Calculations on a wurtzite-phase Al0.67Sc0.33N(0001) layer between two aluminum (111) contacts held at the same potential (8 cation planes thick, ordered alloy with zigzag chains of the rarer cation, fcc Al strained to fit the film, abrupt single-domain model, with 1/3 N removed for each outermost cation at its top interface, polarized toward the top interface) with PBEsol on r2SCAN+rVV10 geometries (remark: not checked against measurements; an electrode reconstructed; an electrode reconstructed in the reference capacitor) yield a Δ(E_CBM − E_F) at the top interface relative to the stoichiometric termination of -0.56 eV.

With hybrid DFT (HSE06), we obtain for interstitial chlorine in amorphous indium gallium zinc oxide (In:Ga:Zn = 1:1:4) (vs. ½Cl2, Fermi level set to the CB edge, relaxed site structure for q = -1: twofold-coordinated chloride, r(Cl–Zn) = 2.38 Å and 2.83 Å) (remark: a learned potential made the glass; not checked against measurements; one site in one model) a formation energy at charge -1 of -1.48 eV.

Calculations on a Si interstitial defect (Si_i) in zinc-blende boron phosphide (charge state q = 0) with PBEsol (partly with r2SCAN force constants) + T-matrix (remark: not checked against measurements; from a small supercell, whose images affect the defect strongly) yield a ν_res for phonon scattering of 4.8 THz.

With PBE0-D3(BJ), we obtain for the gas-phase reaction Sc(OiPr)3 + H2O → Sc(OH)(OiPr)2 + iPrOH an imaginary frequency of the transition state (absolute value) of 917 1/cm, a d(O-H) of the breaking bond in the transition state of 1.201 Å, a d(Sc-O) of the breaking bond in the transition state of 2.078 Å, an O···H separation in the TS structure for the nascent bond of 1.230 Å and a Sc···O separation in the TS structure for the nascent bond of 2.119 Å.

With DFT (r2SCAN), we obtain for the Si–H complex (Si_Hf–H_i) in hafnium silicate (space group No. 141) (charge +1, C1 symmetry, local vibrational mode: the 3rd highest of 3, a bend or wag of H across its bond to O, in a phonon gap) (remark: its lab check passed, but had no case like this) a ν_harm of 736 1/cm.

With RPBE on rescaled r2SCAN geometries, we obtain for a freestanding NW (wire axis ∥ [111], D = 1.64 nm) of molybdenum (space group No. 229) (37-atom repeat unit) (remark: not checked against measurements) an excess energy with respect to bulk at 0 K of 0.666 eV atom⁻¹ and an energy relative to bulk, normalised to the nominal surface area (T = 0 K) of 2.76 J/m².

With HSE06 on r2SCAN geometries, we obtain for a Ga atom (neighbours O at 1.96, 1.97, 2.00 and 2.01 Å; H at 1.58 Å; nearest metal Zn at 2.93 Å; 1.58 Å from the defect) at interstitial H (charge -1; as H on metal; nearest metals Ga at 1.6 Å, In at 2.7 Å, Ga at 2.7 Å, Ga at 2.9 Å and Zn at 2.9 Å) in amorphous InGaZnO4 with a low mass density of 5.24 g cm⁻³ (remark: such values missed their lab check; a learned potential made the glass; usually not the lowest form at this charge) a ⁷¹Ga quadrupole coupling constant (C_Q) of -30.4 MHz and an electric-field-gradient (EFG) asymmetry η of 0.73.

With r2SCAN-D4//ωB97X-D3(BJ), we obtain for the gas-phase bond fission of SnF2Cl2 yielding SnFCl2 + F (remark: not checked against measurements) a BDE at 0 K of 4.52 eV.

With r2SCAN-D4//ωB97X-D3(BJ), we obtain for the gas-phase dissociative electron attachment e⁻ + Zn(Me-amd)2 → Zn(Me-amd)⁻ (rearranged) + Me-amd (Me-amd: N,N'-dimethylacetamidinato) (remark: not checked against measurements) a thermochemical reaction threshold ΔE(0 K) of 2.21 eV.

Calculations on CCHCHCHCC(a) → CCHCHCHC(a) + C(a), Al3Sc(111), Al/Sc termination with harmonic transition-state theory on optB88-vdW//rev-vdW-DF2 (remark: the same calculation in rev-vdW-DF2 missed its lab check on barriers; an adsorbed atom has sunk below the surface) yield a log10 k_b (s⁻¹ per site, unit coverages) at 300 °C of 2.9.

With LAK on r2SCAN geometries, we obtain for an O atom (bonded to 2 In and 1 Zn; 3.08 Å from the defect) at interstitial H (charge -1; as H on metal; nearest metals In at 1.9 Å, Ga at 2.0 Å, Ga at 2.1 Å, Ga at 2.8 Å and Zn at 3.4 Å) in amorphous In-Ga-Zn-O (In:Ga:Zn = 4:2:3) (remark: such values missed their lab check; a learned potential made the glass; usually not the lowest form at this charge) a C_Q (e²qQ/h) of ¹⁷O of 4.52 MHz.

With r2SCAN ΔSCF on r2SCAN+rVV10 geometries, we obtain for a C atom (in C9H9O3Ru; bonded to 2 H, C and Ru; C-C 1.43 Å, C-Ru 2.23 Å) of the adsorbed product of the step Ru(dmbd)(CO)3 → C9H9O3Ru* + H* (Ru(dmbd)(CO)3 dissociates at a C-H bond of one of the diene's methyls; dmbd = 2,3-dimethylbutadiene) on Ru(0001)-(2×2) with 0.25 ML of O in hcp sites (areal coverage of 0.99 per square nanometer) (remark: not checked against measurements; the product may have lower forms) a core-level C 1s binding-energy shift (relative to C bonded to 2 H, C and Ru in gaseous Ru(dmbd)(CO)3, after adding the adsorbate-free surface's work function) of -1.26 eV, an initial-state part of the C 1s shift (relative to C bonded to 2 H, C and Ru in gaseous Ru(dmbd)(CO)3, after adding the adsorbate-free surface's work function) of 1.00 eV and a final-state (screening) part of the C 1s shift (relative to C bonded to 2 H, C and Ru in gaseous Ru(dmbd)(CO)3, after adding the adsorbate-free surface's work function) of -2.26 eV.

Calculations on a surface O atom (bonded to 3 Al; accepting an H bond from O; 2.9 Å below the adsorbate-free surface's top heavy atom) beside intact adsorbed SiH2Cl2 on amorphous Al2O3 with 7.2 OH per nm² (coverage 0.90 per nm²) with r2SCAN on r2SCAN+rVV10 geometries (remark: one small patch, and a learned potential made the glass; the surface is metastable, as it has a lower form; a bond of the surface opens) yield a ground-state q_Bader(O) of -1.63 e and a Bader charge on O in the core-hole state, including the charge of the hole of -0.94 e.

Calculations on a Fe substitutional on Al (Fe_Al) in 2H-aluminum nitride (lowest-energy configuration for each charge state) with DFT (r2SCAN) (remark: not checked against measurements) yield a donor level (0/+) above E_v of 0.36 eV, a pressure coefficient of the (+1/0) transition level relative to the valence band maximum of 9 meV/GPa and a pressure coefficient of E_C − ε(+1/0) of 33 meV/GPa.

Calculations on the gas-phase ion-pair formation e⁻ + AsOF3 → AsF3⁺ + O⁻ + e⁻ with PBE0-D3(BJ)//ωB97X-D3(BJ) (remark: not checked against measurements) yield a thermochemical reaction threshold ΔE(0 K) of 13.51 eV.

Calculations on a surface N atom (bonded to Si, and to Ta of the adsorbate; accepting an H bond from N; level with the adsorbate-free surface's top heavy atom) beside the adsorbed product of the step N-TaCl4* + NH3 → N-TaCl3(NH2)* + HCl (earlier: TaCl5 binds at N-H and loses Cl as HCl) on Si3N4(0001) (β phase, NH2: 6.0 nm⁻², NH: 6.0 nm⁻²) (areal coverage of 0.67 per square nanometer) with r2SCAN ΔSCF on r2SCAN+rVV10 geometries (remark: its lab check passed, but had no case like this; the product may have lower forms) yield a N 1s BE (vs. E_vac of the adsorbate-free surface, one-point calibration to experiment) of 400.06 eV, a N 1s CLS relative to the substrate component of -0.36 eV, an initial-state component of the N 1s binding energy shift with respect to the substrate line of 0.04 eV and a final-state term of ΔE_B(N 1s) relative to the substrate peak of -0.40 eV.

Calculations on AlH(dmap) adsorbed on Cu(111) (dmap: 1-dimethylamino-2-propoxide) with rev-vdW-DF2 (remark: this method missed its lab check) yield an E_form (ref. Al(s), CH4(g), H2O(g), NH3(g), H2(g)) of 2.06 eV.

With HSE06 on r2SCAN geometries, we obtain for an O atom (bonded to 2 In and 1 Ga at 1.84 to 2.14 Å) in amorphous In-Ga-Zn oxide (In:Ga:Zn = 1:1:2) (defect-free, quenched sample 3) (remark: such values missed their lab check; a learned potential made the glass) a C_Q (e²qQ/h) of ¹⁷O of 5.71 MHz.

With DFT-LDA, we obtain for rutile-structured TiO2 with Ti-site co-substitution of 1 Al and 1 Ta per 8-f.u. supercell (most stable candidate in the search, +2% biaxially strained (001) layer with monoclinic Cm symmetry) (remark: not checked against measurements) a strain energy relative to the unstrained cell of 28.1 meV per formula unit and an avg. in-plane stress (tensile +, compressive −) of 7.0 GPa.

With ωB97M-V//ωB97X-D3(BJ), we obtain for the gas-phase dissociation SiF(OMe)2⁻ → SiF(OMe) + OCH3⁻ (remark: not checked against measurements) a ΔE of dissociation at 0 K of 2.94 eV.

Calculations on C36 TiCr2 (space group No. 194) (r2SCAN-optimized geometry) with hybrid DFT (HSE06) yield an average carrier speed at the Fermi level of 4.68 ×10⁵ m/s.

With PBEsol on HSE06 geometries, we obtain for an As-vacancy complex (As_C–V_C) in carbon (space group No. 227) (charge 0, spin 1/2, about C2h symmetry, nucleus: As with 6 C at 1.99 to 2.02 Å, part of the defect, 2.01 Å from the atom with the most spin) a ⁷⁵As NQCC of 61.3 MHz and a net spin within the atom's Voronoi cell of 0.015 electrons.

Calculations on HCOOH adsorbed on bare RuAl(110) (coverage 1.00 per nm², intact) with vdW-DF2 (remark: at best metastable, as a reacted form is lower in r2SCAN+rVV10) yield a shortest C-Ru bond length between adsorbate and surface of 2.12 Å.

With BEEF-vdW on rescaled rev-vdW-DF2 geometries, we obtain for Si in place of one W atom 1.5 Å below the W(100) surface (remark: the same calculation in rev-vdW-DF2 missed its lab check on pure metals) a formation energy of substitutional Si on the W site (referenced to the elemental solids) of 0.46 eV and an energy of segregation from the corresponding site 4.6 Å deep to this site (negative if favorable) of -0.44 eV.

With DFT (r2SCAN), we obtain for wurtzite AlN alloyed with Mg and Ti at 4.17% and 4.17% of the cation sites, respectively (zero external stress, random alloy modelled by one Al44Mg2Ti2N48 SQS) (remark: the same calculation in r2SCAN+rVV10 missed its lab check) a kt² of 7.4 %.

With DFT (r2SCAN), we obtain for Co interstitial in carbon-doped oxide (SiCOH) with CH3:Si = 2:3 (charge q = 0, average of all cells) (remark: the glass is a bond-switching model) a Co Bader charge, initial configuration of migration of 0.94 e, a net magnetic moment (spin) before the hop of 3 μB, a nearest-neighbor distance of Co in the initial state of migration of 1.57 Å and an E_strain(IS) of the amorphous host, migration of 5.11 eV.

Calculations on the first transition structure for hydrolytic Si–N bond scission aided by H3PO4 in Si(NHSiH3)F2-NHSiH3 (a molecular model of silicon nitride) in aqueous medium (3 further explicit waters, etchant at 1 mol/L, associative path; at this point: Si-O forms) with B3LYP-D4/C-PCM yield a Si–N_LG distance (LG: leaving group) of 1.712 Å, an imaginary-mode frequency ν_i (magnitude) of 87 1/cm, a d(Si–O) of the forming bond of 2.398 Å and an attack angle relative to the bond to the leaving group of 79 degrees.

With r2SCAN+rVV10, we obtain for a shorted capacitor of wurtzite Al0.67Sc0.33N (0001) on Ti-ended TiN(111) and under Ru(0001) (8 cation planes thick, ordered alloy with zigzag chains of the rarer cation, rock-salt TiN and hcp Ru strained to fit the film, abrupt single-domain model, polarized away from the top interface) (remark: not checked against measurements) an average out-of-plane polar cation–anion displacement in the bulk of 0.50 Å.

Calculations on free-standing 2H-WSe2 monolayer with Ir at the W site with r2SCAN+rVV10 (remark: such values missed their lab check) yield an acceptor level (-/0) above E_v of 1.21 eV, an acceptor level (-/0) below E_c of 0.49 eV, a defect level ε(0/-1) with respect to the vacuum level of -4.13 eV, a double acceptor level (2-/-) above E_v of 2.20 eV, a double acceptor level (2-/-) below E_c of -0.50 eV and a defect level ε(-1/-2) with respect to the vacuum level of -3.15 eV.

Calculations on H2* → 2 H* on EtCp-precovered Ir(111) (1.2 EtCp/nm²) (slab area 1.61 × 10⁻¹⁴ cm² per cell) with harmonic transition-state theory on optB88-vdW//rev-vdW-DF2 (remark: the same calculation in rev-vdW-DF2 missed its lab check on clean surfaces' barriers; the saddle is mainly another motion than the bond's breaking) yield a log10 k_f(200 °C) in s⁻¹ of 10.6, a log10 k_f(300 °C) in s⁻¹ of 10.9, a log10 k_f(400 °C) in s⁻¹ of 11.1, a log10 k_b (s⁻¹ per site, unit coverages) at 300 °C of 8.9 and a log10 of the reactive sticking probability at 300 °C, assuming no blocking by the layer of -1.0.

Calculations on C substituting for P at the (110) antiphase boundary in indium phosphide (space group No. 216) (laterally displaced from the ideal structure, net charge -1 e (e > 0)) with DFT (r2SCAN) yield a Bader charge of C at the site nearest the fault plane of -1.44 e, a nearest-neighbor distance of C on the site nearest the fault plane of 1.857 Å, a net atomic charge of C from Bader analysis, far from the fault of -1.38 e and a nearest-neighbor distance of C far from the fault of 2.22 Å.

Calculations on an inhibitor layer of butanethiol (bound by BuSH + OH* → C4H9S* + H2O) on OH-terminated wurtzite ZnO(0001) with a bridging hydroxyl density of 5.6 nm⁻² (inhibitor coverage 0.7 nm⁻² (molecules), 1.44 nm² cell) with r2SCAN+rVV10 yield a ⟨d(S–Zn)⟩ for bonds to the surface of 2.43 Å, a mean Bader charge of the largest adsorbed fragment of a molecule of -0.57 e and a difference in cell dipole moment, inhibited minus uninhibited surface (positive if its positive end points outward) of -0.30 e Å.